Computed values

| Crystal | Space group | Theory | Formation energy [eV atom⁻¹] |
|---|---|---|---|
| LiPt2Zn | I4/mmm, tetragonal | r²SCAN | -0.63 |
| B6MgNb2 | P6/mmm, hexagonal | r²SCAN | -0.60 |